r²SCAN run on ordered Zr0.5Ti0.5CrMn [Imm2] finished: largest atomic moment = 2.84 μB, magnetisation = 0.01 T, size of the spin polarisation at Fermi level = 7 %